Calculated properties

| formula | symmetry | functional | bulk modulus [GPa] |
|---|---|---|---|
| ZnHgSTe | P4/mmm | DFT (PBEsol) | 72 |